## BiCa2HfO6 (No. 146)
MACE-MPA-0 (machine-learned potential) results
second-order elastic constant C$_{44}$: 61.55 GPa
ν$_H$: 0.295
v$_L$ (polycrystal): 5.557 km/s
aggregate shear-wave velocity V$_S$: 2.997 km/s
Debye temperature derived from elastic moduli: 409.3 K

## CrPd6Rh (No. 123)
PET-OMat-S (machine-learned potential) results
remark: not the ground state
second-order elastic constant C$_{44}$: 91.73 GPa
ν$_H$: 0.240
v$_L$ (polycrystal): 4.273 km/s
aggregate shear-wave velocity V$_S$: 2.498 km/s
Debye temperature derived from elastic moduli: 335.7 K

## TaAlCo4Mo2 (P-4m2)
PET-OMat-S (machine-learned potential) results
second-order elastic constant C$_{44}$: 95.97 GPa
ν$_H$: 0.373
v$_L$ (polycrystal): 5.023 km/s
aggregate shear-wave velocity V$_S$: 2.259 km/s
Debye temperature derived from elastic moduli: 321.8 K

## CrCu2ZnN (P4/mmm)
r2SCAN results
remark: doubtful
second-order elastic constant C$_{44}$: 51.84 GPa
ν$_H$: 0.316
v$_L$ (polycrystal): 5.473 km/s
aggregate shear-wave velocity V$_S$: 2.840 km/s
Debye temperature derived from elastic moduli: 414.2 K

## Tl$_3$TeO$_3$F$_3$ (#146)
SevenNet-0 (machine-learned potential) results
remark: doubtful: it relaxed to a cell whose proportions differ from the given one's by over 8%
second-order elastic constant C$_{44}$: 9.95 GPa
ν$_H$: 0.434
v$_L$ (polycrystal): 2.079 km/s
aggregate shear-wave velocity V$_S$: 0.709 km/s
Debye temperature derived from elastic moduli: 88.70 K

## TaZrW$_2$C$_3$ (#160)
PET-OMat-S (machine-learned potential) results
second-order elastic constant C$_{44}$: 56.87 GPa
ν$_H$: 0.353
v$_L$ (polycrystal): 5.335 km/s
aggregate shear-wave velocity V$_S$: 2.544 km/s
Debye temperature derived from elastic moduli: 368.1 K

## U$_2$Ni$_3$Al (#194)
r2SCAN results
remark: doubtful
second-order elastic constant C$_{44}$: 56.65 GPa
ν$_H$: 0.309
v$_L$ (polycrystal): 4.256 km/s
aggregate shear-wave velocity V$_S$: 2.237 km/s
Debye temperature derived from elastic moduli: 301.1 K

## ordered Cd$_{0.75}$Zn$_{0.25}$S$_{0.5}$Te$_{0.5}$ (#160)
Stillinger-Weber (force field) results
second-order elastic constant C$_{44}$: 26.71 GPa
ν$_H$: 0.280
v$_L$ (polycrystal): 4.098 km/s
aggregate shear-wave velocity V$_S$: 2.264 km/s
Debye temperature derived from elastic moduli: 248.0 K